First-principles data

formula & system & theory & remark & mean effective coordination number of In & mean bond length of In [Å] & mean Bader charge of In [e] & shortest distance from In to In [Å] & shortest distance from In to O vacancy [Å] & mean change in the bond vectors far from the dopants [Å] \\
\hline
unsupported (101) nanosheet comprising 6 cationic layers of t-Hf$_{0.5}$Zr$_{0.5}$O$_2$ (P42/nmc) & indices on a 3.6×3.6×5.2 Å cell, alternating Hf and Zr planes, no adsorbates, 2 In substituting Hf plus 1 O vacancy per 45 Å² supercell, dopants in the mid-film layers & r²SCAN+rVV10 & not checked against measurements; the doped film is only metastable & 6.15 & 2.216 & 2.01 & 3.61 & 4.15 & 0.13 \\